crystal & space group & theory & result & experiment \\
\hline
Cl2 Hg1 O2 Pb2 & #12 & HSE & calculated direct band gap 3.34 eV & - \\
Fe3 O6 Ti1 & #146 & r²SCAN & calculated direct band gap 0.27 eV & - \\
Ba2 Cd2 Sb3 & #12 & HSEsol & calculated direct band gap 0.49 eV; calculated band gap with SOC 0.39 eV; density ρ 6.22 g/cm³; ΔE vs. competing phases -5 meV per atom & - \\
Ba2 Na1 Np1 O6 & #225 & HSE & calculated direct band gap 3.15 eV & - \\
TlFeO2 & R3 & r²SCAN+U & calculated direct band gap 2.53 eV & - \\
F6 Hg1 Mg2 & #146 & HSE & calculated direct band gap 4.71 eV; density ρ 5.14 g/cm³; ΔE vs. competing phases 62 meV per atom & - \\
Cu1 Lu1 Mg1 S3 & #63 & HSEsol & calculated direct band gap 2.34 eV; density ρ 5.77 g/cm³; ΔE vs. competing phases 80 meV per atom & - \\
As1 At3 Ba2 Ra1 & #47 & HSE & calculated direct band gap 1.70 eV & - \\
Lu1 O6 Sb1 Sr2 & #87 & r²SCANh & calculated direct band gap 5.60 eV; density ρ 6.91 g/cm³ & Lu1 O6 Sb1 Sr2 (cubic, Fm-3m): density 6.9 g/cm³ \\
potassium azide & #166 & HSE & calculated direct band gap 5.63 eV; density ρ 1.61 g/cm³ & KN3 (body-centred tetragonal, I4/mcm): density 2.04 g/cm³ \\
Ni3UO6 & C2/m & HSE & calculated direct band gap 2.70 eV & - \\
perovskite cesium calcium hydride & #221 & r²SCANh & calculated direct band gap 4.32 eV; density ρ 3.00 g/cm³; ΔE vs. competing phases 5 meV per atom & - \\